Computed values

According to transition-state theory on optB88-vdW//r2SCAN+rVV10, the reaction O-H* + AlMe3 → O-AlMe2* + CH4 (AlMe3 = trimethylaluminium) on methylated a-SiO2 (SiOCH model) with 2.8 Si-CH3 and 1.4 OH per nm² (1.45 nm² cell, gas at 10 Pa) (remark: r2SCAN+rVV10 missed its lab check on sticking probabilities; one patch of a glass that a learned potential made; the slab may have a lower form) has an Arrhenius activation energy of the surface reaction starting from the adsorbed state at 250 °C of 0.27 eV, a log10 of the surface reaction rate constant relative to the adsorbed state, k in s⁻¹, T = 250 °C of 10.1, a log10(k_−1/s⁻¹) for the reverse step at 250 °C of -4.8 and a log10 of the reaction probability per impingement at T = 250 °C of 0.0.